First-principles data

r2SCAN with spin-orbit coupling, self-consistent predicts that Li3Cr3Te4I4 (space group R3m) has a self-consistent anisotropy constant K in r2SCAN of -2.29 MJ/m³ and a self-consistent anisotropy energy per magnetic atom in r2SCAN of -1.944 meV.

r2SCAN with spin-orbit coupling, self-consistent gives Fe2NiIrAl (space group I4mm, no. 107) a self-consistent anisotropy constant K in r2SCAN of 2.09 MJ/m³ and a self-consistent anisotropy energy per magnetic atom in r2SCAN of 0.271 meV.

r2SCAN with spin-orbit coupling, self-consistent gives Ta2Co4RhIr (space group P4/mmm, no. 123) a self-consistent anisotropy constant K in r2SCAN of 4.54 MJ/m³ and a self-consistent anisotropy energy per magnetic atom in r2SCAN of 0.735 meV.

r2SCAN with spin-orbit coupling, self-consistent gives Ir2MnAl (space group Cmcm, no. 63) a self-consistent anisotropy constant K in r2SCAN of 1.08 MJ/m³ and a self-consistent anisotropy energy per magnetic atom in r2SCAN of 0.370 meV.

r2SCAN with spin-orbit coupling, self-consistent predicts that FeOsCl8 (space group Immm, no. 71) has a self-consistent anisotropy constant K in r2SCAN of 3.38 MJ/m³ and a self-consistent anisotropy energy per magnetic atom in r2SCAN of 2.498 meV.

r2SCAN with spin-orbit coupling, self-consistent predicts that Pb2MnI6 (space group R-3m) has a self-consistent anisotropy constant K in r2SCAN of 0.03 MJ/m³ and a self-consistent anisotropy energy per magnetic atom in r2SCAN of 0.063 meV.

r2SCAN with spin-orbit coupling, self-consistent gives MgTcO3 (space group R-3, no. 148) a self-consistent anisotropy constant K in r2SCAN of 0.18 MJ/m³ and a self-consistent anisotropy energy per magnetic atom in r2SCAN of 0.058 meV.

r2SCAN with spin-orbit coupling, self-consistent predicts that ScMnBi2 (space group P-3m1, no. 164) has a self-consistent anisotropy constant K in r2SCAN of 1.58 MJ/m³ and a self-consistent anisotropy energy per magnetic atom in r2SCAN of 1.021 meV.

r2SCAN with spin-orbit coupling, self-consistent predicts that Mn5RhIr2 (space group Cmmm) has a self-consistent anisotropy constant K in r2SCAN of 7.11 MJ/m³ and a self-consistent anisotropy energy per magnetic atom in r2SCAN of 0.982 meV.

r2SCAN with spin-orbit coupling, self-consistent gives antiperovskite Fe2Ni2N (space group P4/mmm, no. 123) a self-consistent anisotropy constant K in r2SCAN of 1.45 MJ/m³ and a self-consistent anisotropy energy per magnetic atom in r2SCAN of 0.159 meV.

r2SCAN with spin-orbit coupling, self-consistent gives CeCrOsO6 (space group P-31c, no. 163) a self-consistent anisotropy constant K in r2SCAN of 4.66 MJ/m³ and a self-consistent anisotropy energy per magnetic atom in r2SCAN of 1.612 meV.

r2SCAN with spin-orbit coupling, self-consistent predicts that Ta4FeNiB4 (space group P4/mnc) has a self-consistent anisotropy constant K in r2SCAN of -1.69 MJ/m³ and a self-consistent anisotropy energy per magnetic atom in r2SCAN of -1.183 meV.